rammelsbergite (NiAs2) by LAK => density of states within about 0.2 eV of the Fermi level 0.365 states/eV per atom
ordered Mg0.75Zn0.25O [#166] by PBEsol => volume 9.4 Å³/atom
Mg2BaF6 [#164] by rev-vdW-DF2 => theoretical smallest direct gap 5.835 eV
ZrIn2PbO6 [#155] by r2SCAN => hole mass (harmonic mean over directions) 2.046 m_e